First-principles data

Crystal; Space group; System; Theory; Remark; Result
Zr2PbBaO6; Cm, monoclinic; sulfur on the oxygen site (site 4 of 4), site fraction 1/18; HSE; doubtful: it includes the strain energy of another functional's geometry; energy of substitution 3.58 eV
AlGa5Mg6; Immm, orthorhombic; -; r²SCAN; -; atomic volume 18.5 Å³/atom